Calculated properties

According to r2SCAN, the (100) surface of RaFAt (space group P4/nmm) (9.6 Å film) has a surface energy of 0.34 J/m^2.
According to HSE06, In substituting for Ag in LaPt4Ag (space group F-43m) (1 in 8) (remark: doubtful: it includes the strain energy of another functional's geometry) has a substitutional energy of -1.22 eV.
At the LDA level, a sheet of Hf2TiS4Se2 shows a calculated largest spacing between adjacent energy levels near the Fermi level of 0.229 eV and a calculated HOMO-LUMO gap of 0.229 eV.
According to r2SCAN, the (112̄0) surface of trigonal Rb₂HfF₆ (space group P3̄m1) (9.1 Å thin film) has an electron affinity χ of 1.50 eV.
At the HSEsol level, ScPt2Zn (space group P4/mmm) shows an electronic DOS in a window of about ±0.2 eV centered on the Fermi energy of 0.195 states/eV per atom and an avg. Fermi velocity vF of 10.24 10⁵ m/s.
At the HISS level, the (100) surface of NbNiSi2 (space group P4/nmm) (7.1 Å film) (remark: doubtful) shows an E_vac − EF of 4.49 eV.
According to r2SCAN+rVV10, the point defect Bi_Se in trigonal NbSn₄S₈Se₂ (space group P3̄m1) (1-in-6 replacement) (remark: doubtful: the cells may differ in a second way, such as a distortion that only some of them made, so their differences needn't come from the stated change) has an electronic DOS in a window of about ±0.4 eV centered on the Fermi energy of 0.168 states/eV per atom.
At the PBEsol level, rhombohedral Al₅GaN₅P (space group R3) shows an atomic volume of 11.9 Å³/atom.